{"formula": "TlMnZrS3", "sg": "#63", "xc": "r2SCAN meta-GGA", "net magnetic moment μ [Bohr magnetons per atom]": 0.0}
{"formula": "NpIr2B2C", "sg": "#139", "xc": "r2SCAN meta-GGA", "net magnetic moment μ [Bohr magnetons per atom]": 0.6}
{"formula": "KMgTiCl6", "sg": "#15", "xc": "r2SCAN+U+rVV10", "net magnetic moment μ [Bohr magnetons per atom]": 0.1}
{"formula": "BaCo3(CO3)4", "sg": "#146", "xc": "r2SCAN+U", "net magnetic moment μ [Bohr magnetons per atom]": 0.0}
{"formula": "CrTiTaO6", "sg": "#102", "xc": "r2SCAN+U", "net magnetic moment μ [Bohr magnetons per atom]": 0.0}
{"formula": "Cs2CrBr2Cl4", "sg": "#69", "xc": "r2SCAN+U+rVV10", "net magnetic moment μ [Bohr magnetons per atom]": 0.2}
{"formula": "Zr4MnFe3", "sg": "#123", "xc": "r2SCAN meta-GGA", "net magnetic moment μ [Bohr magnetons per atom]": 0.6}
{"formula": "CuMg2V2O8", "sg": "P21/c", "xc": "r2SCAN meta-GGA", "net magnetic moment μ [Bohr magnetons per atom]": 0.1}
{"formula": "BaCuBe2F8", "sg": "#12", "xc": "r2SCAN+U", "net magnetic moment μ [Bohr magnetons per atom]": 0.1}
{"formula": "Cs2Cu3InF12", "sg": "#12", "xc": "r2SCAN meta-GGA", "net magnetic moment μ [Bohr magnetons per atom]": 0.0}
{"formula": "LiZnCrF6", "sg": "#163", "xc": "r2SCAN+U", "net magnetic moment μ [Bohr magnetons per atom]": 0.3}
{"formula": "Zr5Co4Pt", "sg": "#123", "xc": "r2SCAN meta-GGA", "net magnetic moment μ [Bohr magnetons per atom]": 0.0}
{"formula": "m-Nb12O29", "xc": "r2SCAN meta-GGA", "net magnetic moment μ [Bohr magnetons per atom]": 0.0}
{"formula": "Y8ZnC4", "sg": "C2/m", "xc": "r2SCAN meta-GGA", "net magnetic moment μ [Bohr magnetons per atom]": 0.1}
{"formula": "Mg2VO2(BO3)", "sg": "#55", "xc": "r2SCAN+U", "net magnetic moment μ [Bohr magnetons per atom]": 0.0}
{"formula": "V2NiGe", "sg": "#11", "xc": "r2SCAN meta-GGA", "net magnetic moment μ [Bohr magnetons per atom]": 0.0}
{"formula": "LiTl2V3F12", "sg": "#166", "xc": "r2SCAN+U", "net magnetic moment μ [Bohr magnetons per atom]": 0.3}
{"formula": "Cs3Cd2PuBr9", "sg": "#164", "xc": "r2SCAN+U", "net magnetic moment μ [Bohr magnetons per atom]": 0.0}
{"formula": "Sr3Mn2Cu2Sb4", "sg": "#164", "xc": "r2SCAN+rVV10", "net magnetic moment μ [Bohr magnetons per atom]": 0.0}
{"formula": "Y8CN3", "sg": "R-3m", "xc": "r2SCAN+rVV10", "net magnetic moment μ [Bohr magnetons per atom]": 0.0}
{"formula": "Li2FeGeO4", "sg": "#31", "xc": "r2SCAN+U", "net magnetic moment μ [Bohr magnetons per atom]": 0.0}
{"formula": "Sc3TiAl4", "sg": "#123", "xc": "r2SCAN meta-GGA", "net magnetic moment μ [Bohr magnetons per atom]": 0.1}
{"formula": "K6CoS4", "sg": "P63mc", "xc": "r2SCAN+rVV10", "net magnetic moment μ [Bohr magnetons per atom]": 0.0}
{"formula": "MnP4O11", "sg": "#14", "xc": "r2SCAN+U", "net magnetic moment μ [Bohr magnetons per atom]": 0.3}
{"formula": "CuCrRuO6", "sg": "#9", "xc": "r2SCAN+U", "net magnetic moment μ [Bohr magnetons per atom]": 0.0}
{"formula": "Hf2NbRh", "sg": "#123", "xc": "r2SCAN meta-GGA", "net magnetic moment μ [Bohr magnetons per atom]": 0.0}
{"formula": "La2Co2Ge", "sg": "#15", "xc": "r2SCAN meta-GGA", "net magnetic moment μ [Bohr magnetons per atom]": 0.0}
{"formula": "Rb3V2F7", "sg": "#139", "xc": "r2SCAN+U", "net magnetic moment μ [Bohr magnetons per atom]": 0.0}
{"formula": "Y2MgCoC", "sg": "#123", "xc": "r2SCAN meta-GGA", "net magnetic moment μ [Bohr magnetons per atom]": 0.0}
{"formula": "Cr2CoP3", "sg": "#6", "xc": "r2SCAN meta-GGA", "net magnetic moment μ [Bohr magnetons per atom]": 0.0}
{"formula": "Mg2Co3As", "sg": "R-3m", "xc": "r2SCAN meta-GGA", "net magnetic moment μ [Bohr magnetons per atom]": 0.0}
{"formula": "Cs3SrCr2Br9", "sg": "#164", "xc": "r2SCAN+U+rVV10", "net magnetic moment μ [Bohr magnetons per atom]": 0.5}